Simulation summary

formula  symmetry  system  theory  remark  result
InAlP₂ in the P-4m2 structure with 6.25% substitution of In by Si (6.8×10²⁰ cm⁻³)  -  ordered alloy, periodic array of neutral dopants, at the undoped r2SCAN lattice, no spin-orbit coupling  LAK on r2SCAN geometries  not checked against measurements  penetration of the Fermi level into the rigid conduction band of the undoped host filled with as many electrons 0.248 eV; DOS at the Fermi level in the rigid-band approximation (undoped host, same electron density) 5.2e+21 per eV per cm³
monoclinic ZrO2  P21/c  Pd on Zr's site, net spin 0 μB at charge 0 and 1 μB at charge -1  HISS  the host also self-traps holes; such values missed their lab check  0 K emission peak width (FWHM) for capture of a VBM hole by the -1 charge state 0.61 eV
a-InGaZnO₄ (cooling rate 3 K/ps)  -  H atom (neighbours In at 1.93 Å (which has 5 O), In at 2.02 Å (4 O); nearest O at 2.63 and 2.63 Å) at an O vacancy holding two H (charge +2; as one H on metal and a hydroxyl; the missing O was bonded to 2 In and 2 Zn; nearest metals In at 2.1 Å, In at 2.1 Å, Zn at 2.2 Å, Zn at 2.5 Å and Ga at 3.4 Å)  HSE06 on r2SCAN geometries  such values missed their lab check, which had only other elements; a learned potential made the glass; the sign means little, as η is near 1  ²H QCC (C_Q) 0.029 MHz; asymmetry parameter of the nuclear quadrupole interaction 0.93
gas-phase dissociation Hf(SiH3)(NMe2)3⁺ → Hf(NMe2)3⁺ + SiH3  -  -  ωB97M-V//ωB97X-D3(BJ)  not checked against measurements  dissociation energy at 0 K 0.90 eV
amorphous Si₂N₂O terminated with 1.7 NH₂, 3.4 OH and 3.4 NH groups per nm²  -  etch step (*N)(*O)2Si(NH2) + HF(g) → (*O)2SiF(NH2) + *NH (HF breaking the Si-N back bond), at the Si that starts bonded to O at 1.63, O at 1.64, N at 1.71 and N at 1.72 Å, whose 1.72 Å bond breaks, 1.18 nm² cell  r2SCAN+rVV10  one patch of a glass that a learned potential made; one site of one small amorphous model; the surface is metastable, as it has a lower form  Hirshfeld charge on the reacting Si atom at the transition state 0.51 e; Hirshfeld charge on the reacting F atom at the transition state -0.21 e; Hirshfeld charge on the reacting H atom at the transition state 0.09 e
SiCl₂F(ads) → SiClF(ads) + Cl(ads) on clean Si-terminated ZrSi₂(021), axes c < a < b  -  -  RPBE//rev-vdW-DF2  not checked against measurements  ΔE of reaction with adsorbates at infinite separation -0.61 eV
dissociation of adsorbed CH₃CH₂I into adsorbed C₂H₅ and I on Rh(111) at an EtCp precoverage of 1.9 nm⁻²  -  1.57 nm² cell  r2SCAN+rVV10//rev-vdW-DF2  the same calculation in rev-vdW-DF2 missed its lab check on clean surfaces' barriers; the slab's lower magnetic state isn't used  energy barrier for the surface reaction from the adsorbed initial state 0.39 eV; reverse barrier referenced to the products adsorbed separately 1.77 eV
corundum (alumina)  -  Oᵢ–La_Al pair, charge 0, atom: O with 3 Al at 1.83 to 1.96 Å and 1 La at 2.51 Å, 2.5 Å from the defect  HSE06 ΔSCF on r2SCAN geometries  such values missed their lab check  binding-energy shift of the O 1s photoemission peak from its position in the defect-free material -0.74 eV
the reaction Al(C2H5)2(Cp)* → Al(C2H5)2* + (Cp)* on Al/Co-terminated CoAl(110)  -  -  rev-vdW-DF2  this method missed its lab check; an adsorbate's ring lies on the surface, and has nearly left its metal; the program warned about an electronic state; no saddle was found on the path  maximum energy along the proposed reaction path, relative to the adsorbed reactant 0.53 eV
bare Ni(111)  -  ordered monolayer of the alcohol C4H10O (R-OH → RO* + ½ H2, R = butyl), 3.85 molecules per nm², 1 per cell  rev-vdW-DF2  this kind of calculation missed its lab check; such tilts were far too large  tilt angle of the tails relative to the surface normal 62 °
interstitial O in amorphous Ga-Zn-O with an Ga/Zn atomic ratio of 5/1  -  at a site where it rests at charge 0 as a peroxide ion, with O bonded to Ga at 1.90 Å, Ga at 2.23 Å, Zn at 2.36 Å, and O bonded to Ga at 1.96 Å, Ga at 2.08 Å  DD-PBE0  a learned potential made the glass; not checked against measurements, and a related check on crystals missed; a single hole may be bound too weakly; one site in one model; a lower form exists  (-/2-) double acceptor level below the conduction band 2.75 eV; (-/2-) double acceptor level above the valence band 2.20 eV
fluorinated anatase TiO2(101), with 10.3 F per nm²  -  reaction Ti* + 4 F* + 4 Ga(NMe2)3(g) → Ti vacancy + Ti(NMe2)4(g) + 4 GaF(NMe2)2(g) at a top Ti atom (originally bonded to 4 O and 2 F), 1.16 nm² cell  ωB97M-V//r2SCAN+rVV10  r2SCAN+rVV10 missed its lab check on which materials etch  overall reaction energy, normalized per atom removed 4.88 eV